DFT results

adsorbate-free β-Si$_{3}$N$_{4}$(10$\bar{1}$0), C atom (in C3H9Si; bonded to 3 H and Si; C-Si 1.88 Å) of reacted SiMe3Cl (split into C3H9Si (on N) and Cl (on Si)), at a coverage of 0.76/nm²; PBEsol ΔSCF on r2SCAN+rVV10 geometries (remark: not checked against measurements; other products may be lower); C 1s binding energy shift relative to C bonded to 3 H and one Si in gas-phase SiMe3Cl -0.61 eV
clean (100) surface of silicon with p(2×2) ordering of buckled dimers, C atom (bonded to 3 H and Pt; C-Pt 2.12 Å; one of 2 alike) of intact adsorbed Pt(MeCp)Me3, at a coverage of 0.85/nm²; PBEsol ΔSCF on r2SCAN+rVV10 geometries (remark: not checked against measurements; partly dissociated, with a bond stretched by over 18%; at best metastable, as a reacted form is lower); core-level C 1s binding-energy shift (relative to C bonded to 3 H and Pt in gaseous Pt(MeCp)Me3) -1.26 eV
a-SiO$_{2}$ (4.1 OH/nm²), C atom (in a molecule with no bond to the surface; bonded to H, 2 C and Hf; one of 10 alike) of intact adsorbed HfCp2Cl2, at a coverage of 0.69/nm²; HSE06 ΔSCF on r2SCAN+rVV10 geometries (remark: not checked against measurements; one small patch, and a learned potential made the glass; the surface is metastable, as it has a lower form); core-level C 1s binding-energy shift (relative to C bonded to H, 2 C and Hf in gaseous HfCp2Cl2) -0.48 eV
hydroxylated monoclinic HfO2(-111), with 2.3 terminal OH, 2.3 bridging OH and 2.3 H2O per nm², C atom (in C2H5Zn; bonded to 2 H, C and Zn) of the adsorbed product of the step O-H* + ZnEt2 → O-ZnEt* + C2H6, coverage 0.76 per nm²; r2SCAN ΔSCF on r2SCAN+rVV10 geometries (remark: not checked against measurements; the product may have lower forms); C 1s core-level shift vs. C bonded to 2 H, C and Zn in gas-phase ZnEt2 -0.93 eV; C 1s CLS initial-state part vs C with 2 H, C and Zn neighbours in gaseous DEZn 0.14 eV; final-state (screening) part of the C 1s shift (relative to C bonded to 2 H, C and Zn in gaseous ZnEt2) -1.07 eV
TiO$_{2}$(001) (anatase, hydroxylated, terminal OH at 4.7 nm⁻²), C atom (in C2H5O; bonded to 3 H and C) of the adsorbed product of the step OH* + EtOH → OEt* + H2O, at a coverage of 0.78/nm²; HSE06 ΔSCF on r2SCAN+rVV10 geometries (remark: not checked against measurements; the real surface's full reconstruction is left out; the product may have lower forms); ΔE$_{B}$(C 1s) vs. CH3CH2OH(g) (C atom bonded to 3 H atoms and to C) -0.65 eV
surface-hydroxylated (0001) α-Al$_{2}$O$_{3}$ (areal density of bridging OH = 15.3 nm⁻²), C atom (in C8H11O2Si; bonded to H and 2 C; one of 5 alike) of the adsorbed product of the step O-H* + SiPh(OMe)3 → O-SiPh(OMe)2* + MeOH, at a coverage of 0.73/nm²; PBEsol ΔSCF on r2SCAN+rVV10 geometries (remark: not checked against measurements; the product may have lower forms); core-level C 1s binding-energy shift (relative to C bonded to H and 2 C in gaseous SiPh(OMe)3, a mean over 2 such atoms) -0.78 eV